First-principles data

Compound  Space group  Theory  Result
tetragonal Ag8Ge  I4/mmm, no. 139  SevenNet-0 (machine-learned potential)  C44 15.24 GPa; maximum phonon frequency at Γ (simulation cell) 132.4 cm-1; Poisson's ratio (Voigt–Reuss–Hill average) 0.431; polycrystalline P-wave velocity 3.340 km s⁻¹; vt (polycrystal) 1.164 km s⁻¹; Debye temperature from elastic constants 150.1 K
tetragonal FeRuSc2  P4/mmm, no. 123  PET-OMat-S (machine-learned potential)  C44 36.84 GPa; Poisson's ratio (Voigt–Reuss–Hill average) 0.246; polycrystalline P-wave velocity 4.270 km s⁻¹; vt (polycrystal) 2.479 km s⁻¹; Debye temperature from elastic constants 323.7 K
rhombohedral MgSn2  R-3m, no. 166  PET-OMAD-S (machine-learned potential)  C44 16.08 GPa; Poisson's ratio (Voigt–Reuss–Hill average) 0.350; polycrystalline P-wave velocity 3.253 km s⁻¹; vt (polycrystal) 1.563 km s⁻¹; Debye temperature from elastic constants 174.5 K
trigonal Be2KLiP2  P-3m1, no. 164  PET-MAD-S 1.6 (machine-learned potential)  C44 27.17 GPa; Poisson's ratio (Voigt–Reuss–Hill average) 0.192; polycrystalline P-wave velocity 7.557 km s⁻¹; vt (polycrystal) 4.665 km s⁻¹; Debye temperature from elastic constants 592.6 K